Task: estimate the GGA-PBEsol result for the (100) surface of monoclinic Mn2Pd6Ag in C2/m, no. 12 (12.3 Å thick film) (remark: not the ground state).
Answer: electronic density of states near the Fermi level (within about 0.2 eV) 0.774 states/eV per atom, spin polarization near E_F 3.52 % and maximum atom-resolved spin moment 4.143 μ_B

Q: What does r2SCAN+rVV10 give for the neutral O vacancy (V_O) (next to 1 Fe) in orthorhombic Sr4FeSbO8 in Cmmm, no. 65 (simulation box of 28 atoms) (remark: not the ground state)?
A: The total spin magnetic moment of the cell is 8 μ_B and the maximum atom-resolved spin moment is 3.680 μ_B.

Task: estimate the SOGGA result for hexagonal ScCu3Ga2 in P63/mmc, no. 194 (remark: doubtful: it includes the strain energy of another functional's geometry).
Answer: ΔH_f -0.33 eV per atom

Task: estimate the r2SCAN+rVV10 result for the (100) surface of tetragonal Ta2VO6 in P42/mnm, no. 136 (9.5 Å thick film) (remark: not the ground state).
Answer: magnetization M 0.33 Bohr magnetons per atom

Q: What does PET-OMat-S (machine-learned potential) give for a neutral Sr interstitial in Sr3Pd7Si2 in C2/m (36-atom cell, from the pure elements)?
A: The defect formation enthalpy ΔH_f is 3.91 eV.

Q: What does PET-OMAD-S (machine-learned potential) give for tetragonal AgCuIn2Se4 in I-42m, no. 121?
A: The Hill-averaged shear modulus G_H is 16.30 GPa, the Young's modulus (Voigt–Reuss–Hill average) is 44.62 GPa, the stiffness matrix element C11 is 69.94 GPa, the stiffness matrix element C12 is 51.79 GPa, the stiffness matrix element C13 is 49.93 GPa and the stiffness matrix element C33 is 66.81 GPa.

Q: What does GGA-PBEsol give for orthorhombic SrCaIr4In4 in Cmmm, no. 65?
A: The ΔH_f is -0.26 eV per atom.

Task: estimate the HISS result for the (100) surface of orthorhombic MgNb2S4 in Pnnm, no. 58 (5.7 Å thick film).
Answer: calculated energy gap 0.80 eV

Task: estimate the PET-OMat-S (machine-learned potential) result for triclinic Mg4Zn3CdS8 in P1, no. 1.
Answer: bulk modulus K 59 GPa

Task: estimate the WC result for the (010) surface of orthorhombic Hf6CN5 in Cmmm, no. 65 (13.6 Å thick film).
Answer: electronic density of states near the Fermi level (within about 0.2 eV) 0.261 states/eV per atom

Task: estimate the r²SCAN result for monoclinic Rb2ZrCl2I4 in C2/m, no. 12 (remark: doubtful).
Answer: harmonic average of the effective mass of holes over crystal directions 1.317 mₑ

Task: estimate the revTPSS result for the (11-20) surface of rhombohedral Pb4SnSSe4 in R3m, no. 160 (6.4 Å thick film).
Answer: ionization potential (IP) 4.51 eV

Q: What does SevenNet-0 (machine-learned potential) give for the (010) surface of monoclinic IrSbP in P21/c, no. 14 (6.2 Å thick film)?
A: The surface formation energy is 0.64 J/m^2.

Q: What does r2SCAN+D3(BJ)-ATM give for the (0001) surface of hexagonal Ag3ZnIn3 in P63/mmc, no. 194 (11.1 Å thick film)?
A: The electronic density of states near the Fermi level (within about 0.2 eV) is 0.390 states/eV per atom.

Task: estimate the TM result for the (11-20) surface of hexagonal La2GaAl2Ge in P-6m2, no. 187 (8.6 Å thick film).
Answer: electronic density of states near the Fermi level (within about 0.2 eV) 0.776 states/eV per atom

Task: estimate the r²SCAN result for Ag substituting for Cu in Fr2CuF6 in Fm-3m (1 in 4).
Answer: a 9.157 Å, average bond length at the dopant site (6 nearest neighbors) 1.933 Å and per-atom volume change ΔV/V_0 1.105 %

Q: What does MACE-MPA-0 (machine-learned potential) give for orthorhombic RuCoRh in Pmm2, no. 25?
A: The cell volume per atom is 13.2 Å³ per atom.

Q: What does OFR2 give for tetragonal Ti2Ag in I4/mmm, no. 139?
A: The electronic density of states near the Fermi level (within about 0.4 eV) is 0.786 states/eV per atom.

Task: estimate the r²SCAN result for tetragonal HfTiIr4Zn2 in I-4m2, no. 119.
Answer: a 6.167 Å, c-axis length 12.48 Å, ρ 15.76 g cm⁻³, mean NN distance 2.659 Å and avg. distance from Ti to its 8 NNs 2.673 Å

Task: estimate the HSE result for Bi replacing Sb (Bi_Sb) in orthorhombic In3Ga3As5Sb in Pmm2, no. 25 (on 1 of 4 sublattice sites) (remark: doubtful: it includes the strain energy of another functional's geometry).
Answer: energy of substitution 0.55 eV

Task: estimate the GGA-PBEsol result for Mn substituting for Mo (14-fold site) in Mo5Al3 in C2/c (1 in 20).
Answer: electronic density of states near the Fermi level (within about 0.4 eV) 0.634 states/eV per atom, spin polarization near E_F 2.55 %, total spin magnetic moment of the cell 1.429 μ_B and maximum atom-resolved spin moment 1.424 μ_B

Q: What does r²SCAN give for In substituting for Pd (site 1 of 5) in NbMnPd14 in P4/mmm (1 in 28) (remark: doubtful: it includes the strain energy of another functional's geometry)?
A: The energy of substitution is -1.79 eV.

Q: What does r2SCAN+SOC give for Hf2ZrPd4Si4 in Immm?
A: The calculated energy gap is 0.00 eV.

Task: estimate the MS-PBEl result for S substituting for O (site 3 of 4) in V2TiMoO8 in Cmm2 (1 in 16).
Answer: electronic density of states near the Fermi level (within about 0.4 eV) 0.285 states/eV per atom, spin polarization near E_F 91.86 %, total spin magnetic moment of the cell 8 μ_B and maximum atom-resolved spin moment 1.786 μ_B